First-principles data

crystal	symmetry	system	theory	remark	result
AlNiCoTi	F-43m	Pt on the Co site (Pt_Co), site fraction 1/8	DFT (PBEsol)	-	substitution energy -0.73 eV
CrSbSe(001)	P213	film 12.6 angstroms in thickness	r2SCAN meta-GGA	-	largest spin moment on one atom 3.306 μB
RhSc3Y3Si2	P-62m	-	PET-OMAD-S (machine-learned potential)	-	volume 21.7 Å³ per atom
MoW4Ta	P21/m	Ti on the Ta site (Ti_Ta), site fraction 1/4	HSE06 hybrid DFT	-	substitution energy 0.11 eV
Co2BaB2(101)	I4/mmm	film 13.7 angstroms in thickness	DFT (PBEsol)	-	density of states within about 0.2 eV of the Fermi level 0.467 states/eV per atom
In12La3Mg	P4/mmm	neutral Mg-on-In antisite (Mg_In) (site 2 of 5), 32-atom simulation cell	r2SCAN meta-GGA	-	density of states within about 0.4 eV of the Fermi level 0.426 states/eV per atom
VBa2O4(001)	I4/mmm	film 13.3 angstroms in thickness	MS0	-	largest spin moment on one atom 0.982 μB
Mo3Hf2Ge4	P21/c	-	DFT (PBEsol)	-	energy of formation -0.46 eV per atom
HfPt3Pd4	Immm	(010) surface, 6.0 Å film	rev-vdW-DF2	-	calculated band gap 0.00 eV
HfCs2BrCl4I	I4mm	-	DFT-LDA	doubtful	mean electron mass 1.65 electron masses
GaCr2Ti2S8	Imm2	neutral Ga-on-Cr antisite (Ga_Cr), 26-atom simulation cell	r2SCAN meta-GGA	-	density of states within about 0.4 eV of the Fermi level 0.115 states/eV per atom; spin polarisation near the Fermi level 59.86 %; net spin moment of the cell 10.92 μB; largest spin moment on one atom 2.800 μB
PdCu2	I4/mmm	(001) surface, 17.8 Å film	DFT-LDA	-	density of states within about 0.2 eV of the Fermi level 0.315 states/eV per atom
VCu2S4	P-42m	-	r²SCAN+D3(BJ)	-	energy of formation -0.64 eV per atom
Al3PtY3Si2	P-62m	neutral missing Y atom (v_Y), 27-atom host supercell, chemical potentials taken from the elemental phases	TM	doubtful: it includes the strain energy of another functional's geometry	defect formation energy 3.46 eV
CoNi2	-	(001) film, about 10 Å thick, with Si for the outermost Ni	HSE03	-	density of states within about 0.2 eV of the Fermi level 0.340 states/eV per atom; spin polarisation near the Fermi level -16.27 %; largest spin moment on one atom 2.197 μB
2H-CuYO2(11-20)	P63/mmc	film 5.3 angstroms in thickness	DFT (PBEsol)	-	surface energy 1.12 J/m²